crystal, symmetry, theory, bulk modulus [GPa]
trigonal Li-Ir-Cu-Zn compound LiIrCuZn3, P3m1, r2SCAN, 127